Calculated properties

crystal  case  functional  remark  result
clean alpha-Al2O3 (0001)  ordered monolayer of the phosphonic acid C11H25O4P (R-PO(OH)2 → RPO3H* + H*, R = 11-hydroxyundecyl, H* on a surface anion), 1-molecule cell, 5.11 molecules/nm²  r2SCAN+rVV10 on rev-vdW-DF2 geometries  this kind of calculation missed its lab check; such changes were mostly too negative; protons moved, so the layer isn't quite the equation's product; includes a rearrangement of the surface  change in work function on coating (the step in the vacuum level, with no band bending) -0.77 eV
bare TiN(100) surface  ordered monolayer of the thiol C4H10S (R-SH → RS* + ½ H2, R = butyl), 2-molecule cell, 3.2 molecules/nm²  rev-vdW-DF2  this kind of calculation missed its lab check; such changes were mostly too negative  change in work function on coating 0.77 eV
bare Cu(100)  ordered monolayer of the thiol C6H6S (R-SH → RS* + ½ H2, R = phenyl), 3.94 molecules per nm², 2 per cell  optB88-vdW on rev-vdW-DF2 geometries  this kind of calculation missed its lab check; without the metal adatoms that real thiolates bind; such changes were mostly too negative; noisy by about 0.05 eV  change in work function on coating -1.39 eV
clean monoclinic HfO2(001)  ordered monolayer of the carboxylic acid C11H5F17O2 (R-COOH → RCOO* + H*, R = 1H,1H,2H,2H-perfluorodecyl, H* on a surface anion), 1-molecule cell, 3.79 molecules/nm²  rev-vdW-DF2  this kind of calculation missed its lab check; such changes were mostly too negative; includes a rearrangement of the surface  change in work function on coating (the step in the vacuum level, with no band bending) -0.04 eV
Mo(110) (clean surface)  ordered monolayer of the phosphonic acid C12H27O3P (R-PO(OH)2 → RPO3H* + ½ H2, R = dodecyl), 1-molecule cell, 3.58 molecules/nm²  BEEF-vdW on rev-vdW-DF2 geometries  this kind of calculation missed its lab check; such changes were mostly too negative  change in work function on coating -1.60 eV
Ru(0001) (clean surface)  ordered monolayer of the thiol C12H26S (R-SH → RS* + ½ H2, R = dodecyl), 1-molecule cell, 5.29 molecules/nm²  r2SCAN+rVV10 on rev-vdW-DF2 geometries  this kind of calculation missed its lab check; such changes were mostly too negative  change in work function on coating -2.46 eV
W(110) (clean surface)  ordered monolayer of the thiol C12H10S (R-SH → RS* + ½ H2, R = biphenyl-4-yl), 1-molecule cell, 3.54 molecules/nm²  BEEF-vdW on rev-vdW-DF2 geometries  this kind of calculation missed its lab check; such changes were mostly too negative  change in work function on coating -1.38 eV
Si(100)-(2×1), with one H on each dimer atom  ordered monolayer of the alkyne C20H38 (Si-H* + R-C≡CH → Si-CH=CHR*, R = octadecyl), 3.38 molecules per nm², 2 per cell  rev-vdW-DF2  this kind of calculation missed its lab check; such changes were mostly too negative  change in work function on coating (the step in the vacuum level, with no band bending) -0.86 eV
Co(0001) (clean surface)  ordered monolayer of the phosphonic acid C11H25O3P (R-PO(OH)2 → RPO3H* + ½ H2, R = undecyl), 1-molecule cell, 3.81 molecules/nm²  optB88-vdW on rev-vdW-DF2 geometries  this kind of calculation missed its lab check; such changes were mostly too negative; noisy by about 0.05 eV  change in work function on coating -1.46 eV
bare monoclinic WO3(001)  ordered monolayer of the amine C18H39N (R-NH2 → RNH2*, R = octadecyl), 3.69 molecules per nm², 2 per cell  optB88-vdW on rev-vdW-DF2 geometries  this kind of calculation missed its lab check; such changes were mostly too negative  change in work function on coating (the step in the vacuum level, with no band bending) -1.99 eV
anatase-type TiO2 with a clean exposed (101) plane  ordered monolayer of the carboxylic acid C12H24O2 (R-COOH → RCOO* + H*, R = undecyl, H* on a surface anion), 1-molecule cell, 2.58 molecules/nm²  BEEF-vdW on rev-vdW-DF2 geometries  this kind of calculation missed its lab check; such changes were mostly too negative  change in work function on coating (the step in the vacuum level, with no band bending) -1.35 eV
H–Ge(100)-2×1 (two H per dimer, one on each Ge)  ordered monolayer of the alkyne C14H26 (Ge-H* + R-C≡CH → Ge-CH=CHR*, R = dodecyl), 1-molecule cell, 3.13 molecules/nm²  rev-vdW-DF2  this kind of calculation missed its lab check; such changes were mostly too negative  change in work function on coating (the step in the vacuum level, with no band bending) -0.78 eV